## Pt(MeCp)Me3 adsorbed on hydroxylated rutile SnO2(110), with 4.7 terminal OH and 4.7 bridging OH per nm², adsorbed as the whole molecule, 0.78 per square nanometre
rev-vdW-DF2//r²SCAN+rVV10 results
remark: not checked against measurements; the gap nearly closes, so it's sensitive to the cell and method; depends on the slab's thickness
ΔE_ads (negative means binding): -0.56 eV

## Pt(MeCp)Me3 adsorbed on bare amorphous InGaZnO4, adsorbed as the whole molecule, 0.86 per square nanometre
HSE06-D3//r²SCAN+rVV10 results
remark: not checked against measurements; one small patch, and a learned potential made the glass
ΔE_ads (negative means binding): -1.53 eV

## BCl3 on suspended monolayer hexagonal BN, adsorbed as the whole molecule, 0.74 per square nanometre
rev-vdW-DF2//r²SCAN+rVV10 results
remark: not checked against measurements
ΔE_ads (negative means binding): -0.34 eV

## adsorbed NH3 on Rh(111) with preadsorbed CH2CHCH2 at 2.0 per nm², slab cell with a surface area of 1.01 nm²
RPBE//rev-vdW-DF2 results
remark: the same calculation in rev-vdW-DF2 missed its lab check on clean surfaces
binding energy to the surface (negative if bound): -0.35 eV
ΔE_ads relative to the clean surface (positive = weaker adsorption): 0.24 eV

## GaCl3 adsorbed on the clean Ir(111) surface, adsorbed as the whole molecule, 0.98 per square nanometre
r²SCAN+rVV10 results
remark: this method missed its lab check; counts from the monomer, though the vapour can be largely dimers; at best metastable, as a reacted form is lower in r2SCAN+rVV10
ΔE_ads (negative means binding): -2.53 eV

## SiMe3F adsorbed on amorphous SiO2 with 4.1 OH per nm², adsorbed as the whole molecule, 0.69 per square nanometre
r²SCAN+rVV10 results
remark: this method missed its lab check; one small patch, and a learned potential made the glass; the surface is metastable, as it has a lower form
ΔE_ads (negative means binding): -0.85 eV

## Si3H8/MoSi2(110) (tetragonal phase, Mo/Si-terminated)
optB88-vdW//rev-vdW-DF2 results
remark: the same calculation in rev-vdW-DF2 missed its lab check; an adsorbate has partly split
binding energy to the surface (negative if bound): -2.82 eV
ΔEf [SiH4(g)/H2(g) reference]: -2.63 eV

## atomic H on OH/H2O-covered AlN(0001) (OH on 75% and H2O on 25% of top Al atoms), coverage of 1.00 nm⁻²
r²SCAN+rVV10 results
remark: not checked against measurements; the program warned about an electronic state; a self-trapped state could be lower; the gap nearly closes, so it's sensitive to the cell and method; the slab has an unscreened polarization field; the surface is metastable, as it has a lower form; a bond of the surface opens
ΔE_ads (negative means binding): -0.52 eV
adsorption energy per half H2 molecule consumed, free H2 as reference: 1.81 eV

## HCl adsorbed on NH2/NH3-terminated GaN(0001), 3 NH2 and 1 NH3 per 4 top Ga atoms, adsorbed as the whole molecule, 0.95 per square nanometre
ωB97M-V//r²SCAN+rVV10 results
remark: not checked against measurements; the slab has an unscreened polarization field; at best metastable, as a reacted form is lower in r2SCAN+rVV10
ΔE_ads (negative means binding): -0.16 eV

## Te(SiMe3)2 adsorbed on hydroxylated α-Al2O3(0001), with 15.3 bridging OH per nm², adsorbed as the whole molecule, 0.73 per square nanometre
r²SCAN+rVV10 results
remark: not checked against measurements
ΔE_ads (negative means binding): -0.90 eV

## adsorbed N2 on Mo(110) with preadsorbed NH at 7.1 per nm², slab cell with a surface area of 1.12 nm²
rev-vdW-DF2 results
remark: this method missed its lab check on clean surfaces; the layer has a lower arrangement that the search missed; the search may have missed a lower arrangement of the layer
binding energy to the surface (negative if bound): -1.11 eV
ΔE_ads relative to the clean surface (positive = weaker adsorption): 0.50 eV

## adsorbed SF6 on clean InP(110), adsorbed as the whole molecule, 0.68 per square nanometre
rev-vdW-DF2//r²SCAN+rVV10 results
remark: the same calculation in r2SCAN+rVV10 missed its lab check; at best metastable, as a reacted form is lower in r2SCAN+rVV10
ΔE_ads (negative means binding): -0.21 eV

## adsorbed InCl3 on clean TiN(100), adsorbed as the whole molecule, 0.86 per square nanometre
rev-vdW-DF2 results
remark: the same calculation in r2SCAN+rVV10 missed its lab check; partly dissociated, with a bond stretched by over 18%; counts from the monomer, though the vapour can be largely dimers
ΔE_ads (negative means binding): -3.98 eV

## MoOBr2 adsorbate on the mixed molybdenum/nitrogen termination of beta-Mo2N(001)
optB88-vdW//rev-vdW-DF2 results
remark: the same calculation in rev-vdW-DF2 missed its lab check; some starts fell apart, so it may be short-lived
binding energy to the surface (negative if bound): -4.83 eV
formation energy ΔEf with respect to solid molybdenum and gaseous HBr, H2O and H2: -4.21 eV

## CH3C(CH2)CH3 on Ru(10-11)
r²SCAN+rVV10//rev-vdW-DF2 results
remark: the same calculation in rev-vdW-DF2 missed its lab check
binding energy to the surface (negative if bound): -1.88 eV
ΔEf [CH4(g)/H2(g) reference]: 1.82 eV

## AsH3 adsorbed on bare Pt(111), coverage 0.94 per nm², intact
vdW-DF2 results
remark: the same calculation in r2SCAN+rVV10 missed its lab check; at best metastable, as a reacted form is lower in r2SCAN+rVV10
ΔE_ads (negative means binding): -0.88 eV